Calculated properties

Within DFT-r2SCAN, the (101) surface plane of tetragonal Ga₂Ir₂La (space group I4/mmm) (terminated by half a plane of La over Ir) is found to have a surface energy per unit area of 1.70 J/m2.

The (0001) surface plane of hexagonal perovskite Ba₃MgO₉Ru₂ (terminated by half a plane of Mg over 3 O) was studied in DFT-r2SCAN, where its surface energy per unit area equals 1.19 J/m2.

Within r²SCAN+rVV10, tetragonal Ag₂GeMgSe₄ (space group I-4) is found to have a formation energy of -0.52 eV atom⁻¹.

Pm on Ca's site in Ca2SiS4 (space group Pnma) (site 4c at 0.23 0.25 0.48) was studied in r²SCAN with HSE06 band edges (remark: further charges may be stable; 4f levels left out), where its (1+/0) donor level above the valence band equals 3.37 eV and its (1+/0) donor level below the conduction band equals 0.88 eV.

Within r²SCAN+rVV10 with HSE06 band edges, F on Se's site in Hg2P2Se6 (space group C2/c) (site 8f at 0.21 0.11 0.16, in the growth that favours it most) is found to have a formation energy with the Fermi level at midgap of 0.88 eV.

Within PBE0, Ge on Si's site next to P on Si's site in β-Si3N4 (space group P63/m) (remark: Ge_Si–P_Si(-3) has rearranged away from the named sites; some electrons of Ge_Si–P_Si(-3) may be the host's own; Ge_Si–P_Si(-5) has rearranged away from the named sites; some electrons of Ge_Si–P_Si(-5) may be the host's own; Ge_Si–P_Si(-5) may not be converged) is found to have a (3−/5−) transition level above the valence band of 5.97 eV.

Within DFT-r2SCAN, the (101) surface plane of orthorhombic CaMgSi (space group Pnma) (terminated by CaSi over Ca, from the bulk band edges) is found to have an IP of 2.86 eV.

Within r²SCAN+rVV10, the (001) surface of Y6Bi2SbTe3 (space group C2/m) (ending in half a plane of Bi over Y) is found to have a mean surface energy γ of 1.17 J/m2 and a mean direction-averaged surface stress (tensile positive) of 0.9 N/m.

The random-alloy phase of CuRh₂S₃Se (space group Fd-3m) was studied in DFT-r2SCAN, where its volume equals 17.5 A^3/atom.

Within r²SCAN+rVV10, the (0001) surface plane of trigonal As₂Hg (space group P-3m1) (terminated by half a plane of Hg over As) is found to have a surface energy per unit area of 0.36 J/m2.

Within DFT-HSE06, the (001) surface plane of monoclinic BiS₂ (space group P2₁) (terminated by Bi over S, from the bulk band edges) is found to have an electron affinity (EA) of 3.82 eV.

A Zn antisite on the Y site (Zn_{Y}) in monoclinic O₄Y₂Zn (space group C2/m) (atomic position 4i: 0.11, 0, 0.45) was studied in r²SCAN with HSE06 band edges, where its photoluminescence linewidth at room temperature for recombination of a conduction-band electron with the defect in charge state 0 equals 0.70 eV.

Within DFT-r2SCAN, Al on Si's site next to a vacancy of O in ZrSiO4 (space group I41/amd) is found to have a complex binding energy (positive means attraction) for Al_{Si}⁰ + V_{O}²⁺ -> (Al_{Si}–V_{O})²⁺ of 0.74 eV, a complex binding energy (positive means attraction) for Al_{Si}¹⁻ + V_{O}²⁺ -> (Al_{Si}–V_{O})¹⁺ of 1.11 eV, a complex binding energy (positive means attraction) for Al_{Si}¹⁻ + V_{O}¹⁺ -> (Al_{Si}–V_{O})⁰ of 0.80 eV, a complex binding energy (positive means attraction) for Al_{Si}¹⁻ + V_{O}⁰ -> (Al_{Si}–V_{O})¹⁻ of -0.21 eV and a complex binding energy (positive means attraction) for Al_{Si}¹⁻ + V_{O}¹⁻ -> (Al_{Si}–V_{O})²⁻ of -0.58 eV.

The (112) surface plane of tetragonal Ba₄OP₂ (space group I4/mmm) (terminated by half a plane of Ba over Ba) was studied in r²SCAN+rVV10, where its calculated energy gap at the surface equals 0.92 eV.

A complex of H at an interstitial site and a Se-for-As substitution (Hᵢ–Se_{As}) in zinc-blende AsGa (space group F-43m) was studied in DFT-HSE06 (remark: shallow levels aren't counted), where its most positive stable net charge equals 2 e and its most negative stable charge state equals 0 e.

Within DFT-r2SCAN, the (110) surface of Ni7Ir (space group Fm-3m) (ending in 2 Ni (out of Ni3Ir) over 4 Ni and, on the other side, ending in NiIr (out of Ni3Ir) over 4 Ni) is found to have a mean surface energy γ of 2.50 J/m2 and a mean direction-averaged surface stress (tensile positive) of 2.2 N/m.